Simulation summary

[r²SCAN] Hf₂Cu₃Ga₄ in Cmce, orthorhombic: width of hyperbolic range = 0.00 eV, mean interband ε2 from 800 to 2500 nm = 44
[r²SCAN] Pt₃Bi₂Sb in Cmcm, orthorhombic: width of hyperbolic range = 0.00 eV, mean interband ε2 from 800 to 2500 nm = 52
[r²SCAN] YCuZn₃ in Cmcm, orthorhombic: width of hyperbolic range = 0.00 eV, mean interband ε2 from 800 to 2500 nm = 31
[r2SCAN+rVV10] Y₆SbTe₃S₂ in C2/m, monoclinic: width of hyperbolic range = 0.42 eV, mean interband ε2 from 800 to 2500 nm = 16
[r²SCAN] Y₃MgCu₂ in P4/mmm, tetragonal: width of hyperbolic range = 0.00 eV, mean interband ε2 from 800 to 2500 nm = 32
[r²SCAN] BaAu₃P in Cmcm, orthorhombic: width of hyperbolic range = 0.00 eV, mean interband ε2 from 800 to 2500 nm = 29
[r²SCAN] ScPdAl₃ in Pnma, orthorhombic: width of hyperbolic range = 0.00 eV, mean interband ε2 from 800 to 2500 nm = 38
[r²SCAN] V₂Mo₃Cr in Cmmm, orthorhombic: width of hyperbolic range = 0.00 eV, mean interband ε2 from 800 to 2500 nm = 38
[r²SCAN] SrIrCu₃ in Cmcm, orthorhombic: width of hyperbolic range = 0.00 eV, mean interband ε2 from 800 to 2500 nm = 34
[r²SCAN] CaAu₄Al₄ in P4₂/nmc, tetragonal: width of hyperbolic range = 0.00 eV, mean interband ε2 from 800 to 2500 nm = 47
[r²SCAN] Ba₂Pt₄GaGe₃ in P4̄m2, tetragonal: width of hyperbolic range = 0.00 eV, mean interband ε2 from 800 to 2500 nm = 37
[r²SCAN] ordered ScGa₀.₈Al₀.₂ in P4/mmm, tetragonal: width of hyperbolic range = 0.00 eV, mean interband ε2 from 800 to 2500 nm = 27
[r²SCAN] Ca₃MgAg₂ in P4/mmm, tetragonal: width of hyperbolic range = 0.00 eV, mean interband ε2 from 800 to 2500 nm = 8.9
[r²SCAN] alpha-Pa: width of hyperbolic range = 0.00 eV, mean interband ε2 from 800 to 2500 nm = 66
[r²SCAN] CaMg3Zn8 in P3m1: width of hyperbolic range = 0.00 eV, mean interband ε2 from 800 to 2500 nm = 72
[r²SCAN] Hf₄C₂SbP in P6̄m2, hexagonal: width of hyperbolic range = 0.07 eV, mean interband ε2 from 800 to 2500 nm = 39
[r²SCAN] Sr₂Mg₅In₅ in Pmmm, orthorhombic: width of hyperbolic range = 0.00 eV, mean interband ε2 from 800 to 2500 nm = 44
[r2SCAN+rVV10] Ca₂LaIr in Cmcm, orthorhombic: width of hyperbolic range = 0.00 eV, mean interband ε2 from 800 to 2500 nm = 32
[r²SCAN] Rh3PtB2 in Pm: width of hyperbolic range = 0.00 eV, mean interband ε2 from 800 to 2500 nm = 43
[r²SCAN] Fe₂Ni₉Al in P4/mmm, tetragonal: width of hyperbolic range = 0.00 eV, mean interband ε2 from 800 to 2500 nm = 47
[r²SCAN] La₂Rh₄SnGe₃ in P4̄m2, tetragonal: width of hyperbolic range = 0.00 eV, mean interband ε2 from 800 to 2500 nm = 37
[r²SCAN] Sc₄NiIrCu₂ in R3̄m, rhombohedral: width of hyperbolic range = 0.00 eV, mean interband ε2 from 800 to 2500 nm = 24
[r²SCAN] AgPdS₄ in P2/c, monoclinic: width of hyperbolic range = 0.00 eV, mean interband ε2 from 800 to 2500 nm = 6.2
[r²SCAN] Zr₂IrSi in P2₁/m, monoclinic: width of hyperbolic range = 0.00 eV, mean interband ε2 from 800 to 2500 nm = 36